DFT results

Q: What does r2SCAN+U give for Fe₃NbV₂(PO₄)₆ (R3, no. 146)?
A: The saturation magnetisation μ_0M_s is 0.13 T.